Simulation summary

Compound & Space group & Functional & Remark & Result \\
\hline
Lu2C3N6 & C2/m & DFT-PBEsol & doubtful & orientationally averaged effective hole mass (harmonic average) 1.335 m0 \\
MgZn2CdTeSSe2 & Pm & DFT (r2SCAN) & - & orientationally averaged effective hole mass (harmonic average) 0.339 m0; maximum zone-centre phonon frequency ω$_{max}$ of the modelled cell 302.4 cm^-1; MgZn$_{2}$CdS$_{2}$Se$_{2}$–MgZn$_{2}$CdTe$_{2}$Se$_{2}$ mixing energy (Pm endmembers as reference) 20.16 meV atom⁻¹ \\
MgHgS$_{2}$ & I4$_{1}$/amd & DFT-PBEsol & - & formation energy from the elements -0.75 eV per atom \\
Ru$_{3}$Ga & Fm-3m & hybrid DFT (HSE06) & - & theoretical band gap 0.00 eV \\